formula	symmetry	system	theory	result
aluminum nitride	No. 186	recoil event initiated on the nitrogen sublattice, B4 (wurtzite) structure, knock-on atom with 4 bonds to Al, 192-atom box at 0 K, knock-on direction [-0.37 1 -0.63 0.32], 20° from aiming at a first neighbour, Al atom at forward distance 1.8 Å and lateral offset 0.7 Å, one simulation with 39.1 eV initial kinetic energy	r2SCAN molecular dynamics	number of surviving Al vacancies 0.00; number of surviving N vacancies 1; number of displaced atoms remaining (interstitial, off-site or antisite) 2; number of replacement atoms (excluding antisites) 1; final PKA displacement 3.0 Å
alumina	-	recoil event initiated on the aluminum sublattice, structure: corundum, PKA coordination: 6 O, cell: 190 atoms, temperature: 0 K, recoil angle to [0001]: ~3°, angle from head-on to a bonded neighbor: 46°, impact parameter: 0.1 Å (Al atom 2.6 Å ahead), recoil energy: 46.9 eV, one trajectory	r2SCAN molecular dynamics	number of surviving Al vacancies 1; number of surviving O vacancies 0.00; number of displaced atoms remaining (interstitial, off-site or antisite) 2; number of replacement atoms (excluding antisites) 1; final PKA displacement 2.0 Å